GGA-PBEsol predicts that Ag2InSn (space group P3m1) (-0.8% biaxial strain in the (0001) plane) (remark: doubtful) has a N(E) within ~0.2 eV of E$_F$ of 0.371 states/eV per atom and a strain energy of 1.057 meV/atom.